Calculated properties

When CdFe4V2O12 (R3m) is calculated with r²SCAN+U, the bulk modulus is 142 GPa. We ran r²SCAN+U on CuNi4O5 (C2/m) and found that its theoretical least direct gap is 1.56 eV. We ran r²SCAN+rVV10 on BiGeNbSe6 (P-1) and found that its formation energy is -0.53 eV per atom. We ran r2SCAN on Mg3NbFeCo (F-43m) and found that its formation energy is 0.08 eV per atom. When La2TbTiO6 (Pmc21) is calculated with r²SCAN+U, the density is 6.82 g/cm³ and the energy above competing phases is 33 meV/atom. We ran r²SCAN+rVV10 on CrVTe4 (Pnma) and found that its largest atomic moment is 3.19 μB, its magnetisation is 0.00 T and its lead of parallel spins over the best other order is -21 meV per magnetic atom. When Fe2MoO6 (Cm) is calculated with r²SCAN+U, the formation energy is -1.69 eV per atom. We ran HSE06+D3 on Cr2Sn2S5 (P2/c) and found that its volume is 20.2 Å³ per atom. When the (110) surface of LiPN2 (I-42d) is calculated with r2SCAN, the ionization potential is 6.32 eV. When Ca3Sc (Pbcm) is calculated with r2SCAN, the density is 1.78 g/cm³, the energy above competing phases is 21 meV/atom, the cohesive energy is 2.55 eV/atom and the states at Fermi level is 1.08 per eV per atom. We ran r2SCAN on CuV12O30 (C2/m) and found that its theoretical band gap is 0.00 eV. When VMn2Co3B3 (Pmma) (double counting: fixed, bands: r2scan, kelvin: 600) is calculated with r²SCAN+DMFT at 600 K with a fixed double counting, paramagnetic, the paramagnet's gap by DMFT is 0.0 eV, the lasting local moment by DMFT is 1.58 μB and the instantaneous local moment by DMFT is 2.44 μB.